When the TS for inward diffusion of B into the stepped Ru(10-15) surface (between the most stable adsorbed and absorbed (≤ 2.15 Å deep) states of B, at 1.0 atoms/nm²) is calculated with rev-vdW-DF2 (remark: the highest saddle may be that of a move along the surface; the saddle leads to a state with a displaced host atom), the largest host-lattice atomic displacement u_max is 1.49 Å and the energy penalty for host lattice deformation is 2.43 eV.